Computed values

phonons alone in PBEsol, at 300 K run on LaSi in Cmcm finished: mean free path of electrons at 300 K = 4.5 nm
r2SCAN run on NbIn in P4/nmm finished: density = 8.53 g/cm³, energy above competing phases = 109 meV/atom, states at Fermi level = 0.48 per eV per atom